{"formula": "amorphous InGaZnO4", "case": "O atom (bonded to 2 Ga and 1 Zn; 3.73 Å from the defect) at interstitial H (charge +1; as a hydroxyl; nearest metals Ga at 2.5 Å, Ga at 2.6 Å, In at 2.6 Å, Ga at 2.9 Å and Zn at 3.1 Å)", "xc": "DFT-r2SCAN", "remark": "not checked against measurements; a learned potential made the glass; without the cell's charged background, about 0.2 eV higher per unit of positive charge; with the core hole its sign may differ", "initial-state contribution to the O 1s binding energy shift from the average over O atoms in the defect-free film [eV]": 0.17, "change in the atom's initial-state O 1s binding energy on introducing the defect [eV]": 0.32}